Calculated properties

formula & space group & system & theory & remark & E_form [eV] \\
\hline
VTaC₂ & P4/mmm & neutral vacant vanadium site, 32-atom host supercell, chemical potentials taken from the elemental phases & rSCAN & doubtful: it includes the strain energy of another functional's geometry & 4.0 \\
PtZn₂ & Fm3̄m & neutral N interstitial, 24-atom host supercell, chemical potentials taken from the elemental phases & PBE & - & 2.3 \\
zinc-blende CdSe & F-43m & neutral Cd vacancy, 32-atom cell, Se-rich & PBE & - & 2.1 \\
ScAl₅N₆ & R3 & neutral vacant N site (site 2 of 4), 24-atom host supercell, chemical potentials taken from the elemental phases & SevenNet-0+D3(BJ) (machine-learned potential) & - & 5.6 \\
ordered ZnS₀.₆Te₀.₄ & C2 & neutral vacant Te site, 40-atom host supercell, chemical potentials taken from the elemental phases & AM05 & doubtful: it includes the strain energy of another functional's geometry & 2.8 \\
In₃GaP₂As₂ & Amm2 & neutral Ga-on-In antisite (site 2 of 2), 32-atom host supercell, chemical potentials taken from the elemental phases & PW91 & doubtful: it includes the strain energy of another functional's geometry & -0.3 \\
TiMoN2 & P63/mmc & neutral Mo vacancy, 32-atom cell, from the pure elements & MACE-MPA-0 (machine-learned potential) & - & 1.7 \\
NbPS & Immm & neutral vacant P site, 30-atom host supercell, chemical potentials taken from the elemental phases & PBE & - & 1.4 \\
ordered Cu₂Sb₀.₇₅As₀.₂₅ & P4mm & neutral vacant Sb site (site 2 of 3), 24-atom host supercell, chemical potentials taken from the elemental phases & PBEsol & - & 1.7 \\
ordered WS₀.₅Se₁.₅ & P3m1 & neutral vacant Se site (site 1 of 3), 24-atom host supercell, chemical potentials taken from the elemental phases & PBE+D3(BJ) & - & 3.1 \\
BeGeCTe & I2₁2₁2₁ & neutral vacant Be site, +3% biaxial strain in the (010) plane of the ordered structure, 32-atom supercell, referenced to the pure elements & PBE & doubtful: it includes the strain energy of another functional's geometry & 1.4 \\
černýite (copper cadmium tin sulphide) & - & neutral Cd-on-S antisite, 32-atom host supercell, chemical potentials taken from the elemental phases & MACE-MPA-0 (machine-learned potential) & - & 1.7 \\
MoSi₃C₄ & P3m1 & neutral vacant C site (site 3 of 4), 32-atom host supercell, chemical potentials taken from the elemental phases & PBE & - & 0.9 \\
MgZn₂S₂Se & P3m1 & neutral vacant Mg site, 24-atom host supercell, chemical potentials taken from the elemental phases & MACE-MPA-0 (machine-learned potential) & - & 4.7 \\
ordered W₀.₈Mo₀.₂N & P6̄m2 & neutral vacant N site (site 2 of 3), 40-atom host supercell, chemical potentials taken from the elemental phases & PBE & - & -0.6 \\
CuAlCr₄S₈ & I4̄m2 & neutral vacant Cr site, 28-atom host supercell, chemical potentials taken from the elemental phases & PBE & - & 3.1 \\